Calculated properties

| compound | functional | log10 of the forward rate constant in s⁻¹ (200 °C, per site at unit coverages) | log10 of the forward rate constant in s⁻¹ (300 °C, per site at unit coverages) | log10 of the forward rate constant in s⁻¹ (400 °C, per site at unit coverages) | log10 of the backward rate constant in s⁻¹ (300 °C, per site at unit coverages) |
|---|---|---|---|---|---|
| elementary step CHCCHCCHO* + O* → CHCCHCCO* + OH* on Rh(100) | harmonic transition-state theory on RPBE//rev-vdW-DF2 | 3.9 | 5.6 | 6.8 | 1.5 |